Simulation summary

According to r²SCAN+rVV10 shifted to the HSE06 gap, In2ScBiS6 in P2_1/m, #11 has a long-wavelength index of refraction of 2.70, an electronic dielectric constant of 7.30, an index of refraction n for 589 nm light of 2.96, a long-wavelength Δn of 0.130, an optical birefringence at 589 nm of 0.164 and an energy at which direct absorption first reaches 1 per micrometre of 2.75 eV.
At the r²SCAN shifted to the HSE06 gap level, IrCaF5 in C2/c, #15 shows a long-wavelength index of refraction of 1.58, an electronic dielectric constant of 2.50, an index of refraction n for 589 nm light of 1.60, a long-wavelength Δn of 0.071, an optical birefringence at 589 nm of 0.098 and a V-number of 34.
At the r²SCAN+U shifted to the HSE06 gap level, FeCa2SbO6 in P2_1/c, #14 shows a long-wavelength index of refraction of 2.01, an electronic dielectric constant of 4.05, an index of refraction n for 589 nm light of 2.07, a long-wavelength Δn of 0.017, an optical birefringence at 589 nm of 0.021 and a V-number of 22.
At the r²SCAN+rVV10 shifted to the HSE06 gap level, K2SCl4 in I4/mmm, #139 shows a long-wavelength index of refraction of 1.88, an electronic dielectric constant of 3.54, an index of refraction n for 589 nm light of 1.95, a long-wavelength Δn of 0.459, an optical birefringence at 589 nm of 0.539 and a V-number of 16.
At the r²SCAN+rVV10 shifted to the HSE06 gap level, C8H9N3O3 in P2_1, #4 shows a long-wavelength index of refraction of 1.77, an electronic dielectric constant of 3.14, an index of refraction n for 589 nm light of 1.82, a long-wavelength Δn of 0.110, an optical birefringence at 589 nm of 0.119 and an energy at which direct absorption first reaches 1 per micrometre of 3.81 eV.
According to r²SCAN+rVV10 shifted to the HSE06 gap, SeS in Fddd, #70 has a long-wavelength index of refraction of 2.16, an electronic dielectric constant of 4.65, an index of refraction n for 589 nm light of 2.35, a long-wavelength Δn of 0.288, an optical birefringence at 589 nm of 0.427 and an energy at which direct absorption first reaches 1 per micrometre of 2.46 eV.
At the r²SCAN shifted to the HSE06 gap level, CdTl2Cl2F2 in I4/mmm, #139 shows a long-wavelength index of refraction of 1.95, an electronic dielectric constant of 3.79, an index of refraction n for 589 nm light of 2.00, a long-wavelength Δn of 0.003, an optical birefringence at 589 nm of 0.006 and a V-number of 24.
According to r²SCAN shifted to the HSE06 gap+SOC, Rb3B12H12At in R-3m, #166 has a long-wavelength index of refraction of 1.79, an electronic dielectric constant of 3.21, an index of refraction n for 589 nm light of 1.83, a long-wavelength Δn of 0.010, an optical birefringence at 589 nm of 0.012 and a V-number of 33.
According to r²SCAN shifted to the HSE06 gap, Ti2CaO5 in C2, #5 has a long-wavelength index of refraction of 2.14, an electronic dielectric constant of 4.57, an index of refraction n for 589 nm light of 2.21, a long-wavelength Δn of 0.072, an optical birefringence at 589 nm of 0.090 and a V-number of 24.
At the r²SCAN shifted to the HSE06 gap level, BaZn2P2 in I4/mmm shows a long-wavelength index of refraction of 3.21, an electronic dielectric constant of 10.3, an index of refraction n for 589 nm light of 3.48, a long-wavelength Δn of 0.101, an optical birefringence at 589 nm of 0.252 and an energy at which direct absorption first reaches 1 per micrometre of 1.03 eV.
At the r²SCAN+rVV10 shifted to the HSE06 gap level, SrBaAs2 in P-62m, #189 shows a long-wavelength index of refraction of 2.71, an electronic dielectric constant of 7.33, an index of refraction n for 589 nm light of 3.37, a long-wavelength Δn of 0.522, an optical birefringence at 589 nm of 1.202 and an energy at which direct absorption first reaches 1 per micrometre of 1.69 eV.
According to r²SCAN+rVV10 shifted to the HSE06 gap, Tb2LaTl3Te6 in C2/m, #12 has a long-wavelength index of refraction of 2.95, an electronic dielectric constant of 8.70, an index of refraction n for 589 nm light of 3.40, a long-wavelength Δn of 0.042, an optical birefringence at 589 nm of 0.036 and an energy at which direct absorption first reaches 1 per micrometre of 2.38 eV.
At the r²SCAN+U+rVV10 shifted to the HSE06 gap level, CsCrN6H18Cl4O8 in R-3, #148 shows a long-wavelength index of refraction of 1.60, an electronic dielectric constant of 2.55, an index of refraction n for 589 nm light of 1.61, a long-wavelength Δn of 0.002, an optical birefringence at 589 nm of 0.002 and a V-number of 61.
At the r²SCAN shifted to the HSE06 gap level, AuZnF5 in P-1, #2 shows a long-wavelength index of refraction of 1.68, an electronic dielectric constant of 2.83, an index of refraction n for 589 nm light of 1.72, a long-wavelength Δn of 0.270, an optical birefringence at 589 nm of 0.304 and a V-number of 26.
At the r²SCAN+U+rVV10 shifted to the HSE06 gap level, CrSrRbCl6 in P-31c, #163 shows a long-wavelength index of refraction of 1.67, an electronic dielectric constant of 2.79, an index of refraction n for 589 nm light of 1.70, a long-wavelength Δn of 0.018, an optical birefringence at 589 nm of 0.019 and a V-number of 31.
According to r²SCAN+U+rVV10 shifted to the HSE06 gap, CrTlK2Br6 in P2_1/c, #14 has a long-wavelength index of refraction of 1.99, an electronic dielectric constant of 3.96, an index of refraction n for 589 nm light of 2.15, a long-wavelength Δn of 0.031, an optical birefringence at 589 nm of 0.054 and an energy at which direct absorption first reaches 1 per micrometre of 2.61 eV.